Calculated properties

According to DFT (r2SCAN), R3m InGaZnO4 with 11.1% of the In atoms replaced by Zr (1.4×10²¹ cm⁻³) (ordered uncharged dopants in a crystal with separate gallium and zinc layers, r2SCAN-optimized lattice of the undoped material, spin-orbit effects ignored) (remark: not checked against measurements) has a centre of the Zr d level in the conduction band measured from the top of the valence band of 4.58 eV, a bottom of the Zr d level in the conduction band, measured from the valence band maximum of 4.07 eV, an E_max(Zr d level in CB) − E_v of 5.39 eV, an electron occupancy of the resonant Zr d level in the CB of 0.0 % and a Zr character of the Zr d level in the conduction band of 56 %. According to TASK on r2SCAN geometries, β-Ga2O3 (C2/m) with substitutional Zr_Ga at a concentration of 1.6×10²¹ cm⁻³ (4.17% of Ga sites) (ordered array of neutral impurities, 6 nearest-neighbor O, pure host's r2SCAN lattice, local symmetry C_s, spin-orbit coupling neglected) (remark: not checked against measurements) has a centre of the Zr d level in the conduction band measured from the top of the valence band of 5.95 eV, a bottom of the Zr d level in the conduction band, measured from the valence band maximum of 5.61 eV, an E_max(Zr d level in CB) − E_v of 6.19 eV, an electron occupancy of the resonant Zr d level in the CB of 0.0 % and a Zr character of the Zr d level in the conduction band of 71 %.